{"formula": "Sc2Rh3Al", "sg": "P4/mmm, no. 123", "xc": "r²SCAN", "Sc 3d orbital occupancy per atom": 1.8, "occupied Sc 3d band center relative to the Fermi level [eV]": -2.84, "Rh 4d orbital occupancy per atom": 8.4, "occupied Rh 4d band center relative to the Fermi level [eV]": -3.07, "Al 3p orbital occupancy per atom": 2.1, "occupied Al 3p band center relative to the Fermi level [eV]": -4.06}
{"formula": "AuSn2Te", "sg": "R3m, no. 160", "xc": "r2SCAN+rVV10", "Au-5d N(EF) per eV per Au atom": 0.062, "Sn-5s N(EF) per eV per Sn atom": 0.072, "Sn-5p N(EF) per eV per Sn atom": 0.45, "Te-5s N(EF) per eV per Te atom": 0.033, "Te-5p N(EF) per eV per Te atom": 0.27}